MVS predicts that Ti2MnPt2CuAl2 in P-4m2 has an average DOS within approximately ±0.4 eV of the Fermi level of 0.521 states/eV per atom. r2SCAN+D3(BJ)-ATM predicts that v_Sc× (site 2 of 3) in Sc5ZrSb6 in C2/m (48-atom cell) has an average DOS within approximately ±0.4 eV of the Fermi level of 0.223 states/eV per atom. r2SCAN+rVV10 gives FeBiO4 in I41md an average DOS within approximately ±0.4 eV of the Fermi level of 0.161 states/eV per atom, a DOS spin polarization near E_F of 61.83 % and a largest single-site spin moment (m_max) of 4.047 μB. r²SCAN gives P substituting for Se in CuAl2Se4 in P-42m (1 in 16) an average DOS within approximately ±0.4 eV of the Fermi level of 0.441 states/eV per atom. DFT-LDA gives Hf3Rh2In3 in P31m an average DOS within approximately ±0.4 eV of the Fermi level of 0.475 states/eV per atom. GGA-PBEsol predicts that Ti2Co4Al3 in P-3m1 has an average DOS within approximately ±0.4 eV of the Fermi level of 0.683 states/eV per atom and a largest single-site spin moment (m_max) of 0.459 μB. r2SCAN+rVV10 predicts that v_Pd× (site 5 of 5) in MgMnPd14 in P4/mmm (32-atom cell) has an average DOS within approximately ±0.4 eV of the Fermi level of 1.066 states/eV per atom, a DOS spin polarization near E_F of -11.13 % and a largest single-site spin moment (m_max) of 4.302 μB. SG4 predicts that Zr_Y (10-fold site) in Y3Pd2 in R-3 (1 in 18) has an average DOS within approximately ±0.4 eV of the Fermi level of 1.037 states/eV per atom. r²SCAN predicts that Li_Cu (next to 6 Co, 2 Cu and 4 Pt) in Co3Pt2Cu3 in Pmmm (1 in 12) has an average DOS within approximately ±0.4 eV of the Fermi level of 0.497 states/eV per atom, a DOS spin polarization near E_F of -52.84 %, a total magnetization of the cell of 26.87 μB and a largest single-site spin moment (m_max) of 2.134 μB. rVV10 predicts that N_S (site 1 of 3) in VPt3S3Se5 in Cm (11.1% N) has an average DOS within approximately ±0.4 eV of the Fermi level of 0.344 states/eV per atom, a DOS spin polarization near E_F of 35.73 %, a total magnetization of the cell of 2.333 μB and a largest single-site spin moment (m_max) of 0.910 μB. optPBE-vdW predicts that As_Ti (next to 10 Pd and 4 Ti) in Ti3Pd5 in P4/mmm (16.7% As) has an average DOS within approximately ±0.4 eV of the Fermi level of 0.818 states/eV per atom. r²SCAN gives v_Rb× in Rb2OsF6 in P-3m1 (27-atom cell) an average DOS within approximately ±0.4 eV of the Fermi level of 0.198 states/eV per atom, a DOS spin polarization near E_F of -99.96 % and a total magnetization of the cell of 7 μB. optPBE-vdW gives a neutral Sc-on-Y antisite in YSc2Rh3 in P4/mmm (24-atom cell) an average DOS within approximately ±0.4 eV of the Fermi level of 0.476 states/eV per atom. r2SCAN+SOC predicts that ordered Ga3.5Al0.5N3P in P3m1 has an average DOS within approximately ±0.4 eV of the Fermi level of 0.043 states/eV per atom. TPSS predicts that Ta_Nb× in TiTa2NbC4 in P4/mmm (32-atom cell) has an average DOS within approximately ±0.4 eV of the Fermi level of 0.318 states/eV per atom. HSE predicts that FeAg3F7 in Cmmm (remark: not the ground state) has an average DOS within approximately ±0.4 eV of the Fermi level of 0.126 states/eV per atom, a DOS spin polarization near E_F of 99.66 % and a largest single-site spin moment (m_max) of 4.254 μB. vdW-DF2 predicts that As_S (site 5 of 5) in ordered SnS1.25Se0.25Te0.5 in Pm (1 in 10) has an average DOS within approximately ±0.4 eV of the Fermi level of 0.246 states/eV per atom. HSE predicts that Bi_Ge in SrMg6Ge2 in P4/mmm (1 in 8) has an average DOS within approximately ±0.4 eV of the Fermi level of 0.289 states/eV per atom. GGA-PBEsol predicts that Li substituting for Cu in L12 PdCu3 in Pm-3m (8.33% Li) has an average DOS within approximately ±0.4 eV of the Fermi level of 0.338 states/eV per atom. rMS-RPBEl gives Sn_Ga (site 1 of 3) in La2Pt3InGa4 in C222 (1 in 12) an average DOS within approximately ±0.4 eV of the Fermi level of 0.516 states/eV per atom. r²SCAN predicts that Ti2RuB2 in P4/mbm has an average DOS within approximately ±0.4 eV of the Fermi level of 0.232 states/eV per atom. HSE12s predicts that a neutral Zr vacancy in Sc2Zr2Ag in I4/mmm (25-atom cell) has an average DOS within approximately ±0.4 eV of the Fermi level of 0.975 states/eV per atom. r2SCAN+rVV10 predicts that v_Te× (site 2 of 2) in Ta2WSe4Te2 in P3m1 (36-atom cell) (remark: doubtful: the cells may differ in a second way, such as a distortion that only some of them made, so their differences needn't come from the stated change) has an average DOS within approximately ±0.4 eV of the Fermi level of 0.471 states/eV per atom. N12 gives Nb3Se4 in P63/m an average DOS within approximately ±0.4 eV of the Fermi level of 0.474 states/eV per atom. r²SCAN gives v_Al× in CrFe2Al in P4/mmm (32-atom cell) (remark: doubtful: the cells may be in different spin or electronic states, so their differences needn't come from the stated change) an average DOS within approximately ±0.4 eV of the Fermi level of 0.826 states/eV per atom, a DOS spin polarization near E_F of -7.63 %, a total magnetization of the cell of 2.249 μB and a largest single-site spin moment (m_max) of 2.305 μB. OFR2 gives Ag4Al5 in C2/m an average DOS within approximately ±0.4 eV of the Fermi level of 0.331 states/eV per atom. DFT-LDA predicts that v_As× (site 2 of 2) in In4NAs3 in Amm2 (32-atom cell) has an average DOS within approximately ±0.4 eV of the Fermi level of 0.141 states/eV per atom. r2SCAN+SOC gives v_Mg× (site 2 of 3) in Sr2Mg4Sn3Bi in P-4m2 (30-atom cell) (remark: doubtful) an average DOS within approximately ±0.4 eV of the Fermi level of 0.276 states/eV per atom. rVV10 gives MgY2Ag in Fm-3m an average DOS within approximately ±0.4 eV of the Fermi level of 1.093 states/eV per atom. r²SCAN predicts that v_Ir× in CrIr2Rh in I4/mmm (32-atom cell) has an average DOS within approximately ±0.4 eV of the Fermi level of 1.007 states/eV per atom, a DOS spin polarization near E_F of 6.32 %, a total magnetization of the cell of 14.81 μB and a largest single-site spin moment (m_max) of 2.584 μB. r²SCAN predicts that Fe14ZnGe in Cmmm has an average DOS within approximately ±0.4 eV of the Fermi level of 0.603 states/eV per atom, a DOS spin polarization near E_F of -45.44 % and a largest single-site spin moment (m_max) of 2.836 μB. HSE gives Ti4NiAg in P4/mmm an average DOS within approximately ±0.4 eV of the Fermi level of 0.504 states/eV per atom.